According to SCAN+rVV10, neutral Nb on the In site (Nb(In)) in NbV₄In [#216] (24-atom host supercell, chemical potentials taken from the elemental phases) (remark: doubtful: it includes the strain energy of another functional's geometry) has a formation energy of -0.32 eV.